Simulation summary

aqueous-phase silicon–oxygen bond scission by H<sub>3</sub>PO<sub>4</sub> in silicon oxynitride modeled as the Si(NHSiH<sub>3</sub>)<sub>2</sub>(OH)-OSiH<sub>3</sub> cluster (3 additional explicit water molecules, 1 M etchant, associative mechanism) was studied in ωB97M-V/SMD//B3LYP-D4 (remark: this method missed its lab check; the change with temperature is unreliable), where its Gibbs free energy of activation ΔG‡ at 80 °C for the greatest climb from the reactants or any previously reached minimum equals 73.3 kJ mol⁻¹, its common logarithm of the transition-state theory (TST) rate per bond per second in 1 molar etchant at 80 °C equals 2.0, its Gibbs free energy of activation ΔG‡ at 160 °C for the greatest climb from the reactants or any previously reached minimum equals 93.3 kJ mol⁻¹ and its common logarithm of the transition-state theory (TST) rate per bond per second in 1 molar etchant at 160 °C equals 1.7.
hydroxylated anatase TiO<sub>2</sub>(001) with 4.7 terminal OH/nm² after adsorption of 1.6 HF/nm² (cell area 1.28 nm²) was studied in r2SCAN+rVV10 (remark: a rebuilt layer, which a real surface needn't reach), where its Q<sub>Bader</sub> (mean, before modification) of surface O that ends up bonded to 1 added H equals -1.13 e, its q_O from Bader analysis, averaged over surface O with 1 bonded added H, after modification equals -1.17 e, its starting mean length of the surviving O–Ti back bonds at surface O to which 1 added H will be bonded equals 1.820 Å and its mean O–Ti back-bond length after modification, intact back bonds of surface O bonded to 1 added H equals 1.800 Å.
An In atom (bonded to 5 O at 2.07 to 2.18 Å) in amorphous phase of In-Ga-Zn-O with 2:2:1 cation stoichiometry (quenched structure 6, no defects) was studied in r2SCAN with semicore states (remark: such values missed their lab check, which had only other elements; a learned potential made the glass), where its ¹¹⁵In C_Q equals 275 MHz.
Within ωB97M-V//ωB97X-D3(BJ), the gas-phase dissociative electron attachment e⁻ + HfOBr2 → HfOBr + Br⁻ (remark: not checked against measurements) is found to have a 0 K thermochemical threshold energy of 1.10 eV.
Within r2SCAN+rVV10, polar orthorhombic (Pca2_1) ZrO<sub>2</sub>, La on 3.12% of cation sites, Al on 3.12% of cation sites, compensating O vacancies on 1.56% of O sites (stress-free, one Zr<sub>30</sub>LaAlO<sub>63</sub> SQS, most favourable unconstrained ferroelectric reversal path identified in a cell of 32 f.u.) (remark: not checked against measurements) is found to have an energy barrier to polarisation reversal, ΔE<sub>b</sub> of 22.5 meV per formula unit.
Within B3LYP-D4/C-PCM, the third transition state of the Si-O bond rupture mechanism in the wet etching of SiO<sub>2</sub> by aqueous H<sub>2</sub>F<sub>3</sub>⁻ (cluster model SiF<sub>3</sub>-OSi(OH)<sub>3</sub>) (3 further explicit waters, etchant at 1 mol/L, associative path; at this point: H transfer) is found to have a length of the Si–O bond to the leaving group of 1.849 Å and an imaginary-mode frequency ν<sub>i</sub> (magnitude) of 517 cm^-1.
Within r2SCAN+rVV10, amorphous SiO<sub>2</sub> bearing 4.1 Si-CH<sub>3</sub> per nm², with adsorbed NH<sub>3</sub> (associative (non-dissociative) adsorption at 0.69 nm⁻²) (remark: one small patch, and a learned potential made the glass) is found to have a surface deformation energy of 0.02 eV, an energy cost of distorting the adsorbate from its free geometry to its adsorbed geometry of 0.00 eV, a ΔE<sub>int</sub> of the deformed adsorbate and slab of -0.39 eV, a ΔE<sub>c</sub>,nl on adsorption (nonlocal dispersion term) of -0.15 eV, a change in zero-point vibrational energy on adsorption of 0.06 eV and a maximum harmonic frequency of the adsorbate of 3577 cm^-1.
Within HSE06 on r2SCAN geometries, an O atom (bonded to 3 In and 1 Zn; 3.65 Å from the defect) at an O vacancy (charge 0; the missing O was bonded to 1 In and 3 Zn; nearest metals Zn at 1.8 Å, Zn at 1.8 Å, Zn at 1.8 Å, In at 2.2 Å and Zn at 3.1 Å) in a-InZnO (In:Zn = 1:3) (remark: such values missed their lab check; a learned potential made the glass; includes a lasting rearrangement of the glass) is found to have a ¹⁷O NMR quadrupolar coupling parameter C_Q of -1.97 MHz.
Within r2SCAN, a substitutional Mg impurity at the Te site in α-tellurium dioxide (space group P4<sub>1</sub>2<sub>1</sub>2) is found to have a QTAIM charge of the Mg atom with the defect in the 0 charge state of 1.78 e and a QTAIM charge of the Mg atom with the defect in the -2 charge state of 1.77 e.
Within r2SCAN, an H atom (neighbours Ga at 1.58 Å (which has 3 O), Ga at 2.06 Å (5 O); nearest O at 2.42 and 2.62 Å) at an O vacancy holding one H (charge +1; as H on metal; the missing O was bonded to 3 Ga; nearest metals Ga at 1.8 Å, Ga at 2.0 Å, Ga at 2.0 Å, Zn at 3.2 Å and Ga at 3.4 Å) in a-GaZnO (Ga:Zn = 5:1) (remark: such values missed their lab check, which had only other elements; a learned potential made the glass; includes a lasting rearrangement of the glass) is found to have a C_Q(²H) of 0.079 MHz and a quadrupole asymmetry parameter η of 0.24.
The reaction [C4H4S]* + Mo(CO)6 → [C4H4S]Mo(CO)5* + CO at a full inhibitor layer of thiophene (bound by thiophene → C4H4S*; 2.7 per nm²) on clean (110) surface of tungsten (cell footprint 1.48 nm², gas pressure set to 10 Pa) was studied in transition-state theory on r2SCAN+rVV10 (remark: not checked against measurements; other bonds change too; with estimated vibrations), where its E<sub>A</sub> (Arrhenius) for volatile product desorption at 250 °C equals 2.82 eV, its log10 of the product desorption prefactor in s⁻¹ (250 °C) equals 18.0 and its log10 of the first-order rate constant for desorption of the gaseous product in s⁻¹ at 250 °C equals -9.2.
Within r2SCAN, an In atom (neighbours O at 2.01, 2.04, 2.11 and 2.12 Å; nearest metal Ga at 3.05 Å; 2.68 Å from the defect) at an O vacancy (charge +1; the missing O was bonded to 1 In, 2 Ga and 1 Zn; nearest metals Ga at 1.8 Å, Ga at 1.9 Å, In at 2.7 Å, Zn at 2.9 Å and Zn at 3.7 Å) in amorphous InGaZnO4 of low density (5.24 g/cm³) (remark: not checked against measurements; a learned potential made the glass; this method's Ga and In couplings were 30 to 70% too small in two measured radicals; the isotropic part lacks core polarization; this form is never the stable one in HSE06) is found to have an isotropic hyperfine parameter a for In-115 of -70.4 MHz, a weakest principal hyperfine coupling to the indium-115 nucleus of -66.8 MHz, a principal ¹¹⁵In hyperfine coupling constant of intermediate magnitude of -71.3 MHz and a ¹¹⁵In A-tensor principal value (largest by absolute value) of -73.0 MHz.
Within r2SCAN + Landauer transport, the fcc Cu(001) / Ni-terminated CsCl-type NiAl(001) junction (from bottom to top, interface supercell of 5:4 surface cells, strain no more than 0.7%, close-packed rows 27° off those of the crystal before) (remark: this method missed its lab check on sharp joins of pure metals; an idealized interface; it has moments that may be an artifact) is found to have a RA product of 0.694 fΩ m², a mean electron reflection probability for incidence from the lower Cu of 45.0 %, a R̄ (incident from the upper NiAl) of 39.0 % and a Landauer conductance divided by cross-sectional area of 0.6052 ×10¹⁵ S/m².
Within a collision-limit estimate on CCSD(T)//PBE0-D3(BJ), the gas-phase reaction Mo(OMe)4 → Mo(OMe)3 + OMe (remark: not checked against measurements; a ground state's spin is unsure) is found to have a maximum possible log10 k∞ at 200 °C, k∞ in s⁻¹ of -15.3, a maximum possible log10 k∞ at 300 °C, k∞ in s⁻¹ of -9.2 and a maximum possible log10 k∞ at 400 °C, k∞ in s⁻¹ of -4.9.
C at an interstitial site in cubic In<sub>3</sub>AlAs<sub>4</sub> (space group P-43m) (ordered compound, μ<sub>i</sub> set to the pure elements) was studied in HSE06 (remark: a lower state may be missing; not checked against measurements), where its defect formation energy at mid-gap equals 4.56 eV, its q minimizing the formation energy E<sub>f</sub>(q) at E<sub>F</sub> = E<sub>g</sub>/2 above the VBM equals 1 e, its energy of formation for net charge +2 with the electron chemical potential at the VBM equals 3.94 eV, its energy of formation for net charge +1 with the electron chemical potential at the VBM equals 4.04 eV and its energy of formation for net charge 0 with the electron chemical potential at the VBM equals 4.82 eV.
the reaction Ru(tmm)(CO)3* → Ru(tmm)(CO)2* + CO* on Ru(0001) precovered with 10.1 O per nm² (1.59 nm² cell, tmm: trimethylenemethane) was studied in rev-vdW-DF2 (remark: this method missed its lab check on clean surfaces' barriers), where its intrinsic activation energy of the surface step, from the adsorbed reactant equals 0.25 eV and its TS energy vs. gas-phase reactant equals -1.20 eV.